Calculated properties

Within r2SCAN + spin-orbit coupling, NaTi$_{2}$(PO$_{4}$)$_{3}$ (NTP) in R$\bar{3}$c is found to have a SOC-induced valence-band spin splitting of 0.00 meV, a valence-band spin-splitting strength α$_{v}$ of 0.00 eV Å, a spin-splitting energy ΔE (CB) of 0.00 meV and a spin-splitting coefficient α$_{CB}$ of 0.00 eV Å.